Within r2SCAN+rVV10, the reaction Al (adatom) + Ga (top layer) → Al (top layer) + Ga (adatom) (incorporation of an adatom) on clean GaSb(110) surface (1.58 nm² cell) is found to have a mean length of the Al atom's bonds to the host (as an adatom) of 2.96 Å and a mean length of the Al atom's bonds to the host (in the top layer) of 2.67 Å.
Within r2SCAN+rVV10, a neutral Al atom on C's site in H-covered diamond (111) surface (0.88 nm² cell) is found to have a mean length of the Al atom's bonds to the host (in the top atomic layer) of 1.91 Å, a mean length of the Al atom's bonds to the host (in the second atomic layer) of 1.84 Å and a mean length of the Al atom's bonds to the host (in the top atomic layer, without that site's H) of 1.80 Å.